DFT results

crystal	space group	system	functional	density of states within about 0.4 eV of the Fermi level [states/eV per atom]
MgZr3N	Pm-3m	neutral Mg vacancy, 35-atom cell	r2SCAN+rVV10+SOC	0.571
MoTa3As3P	Cm	V_{Ta}^0 (site 1 of 3), supercell size: 24 atoms	PBEsol	0.354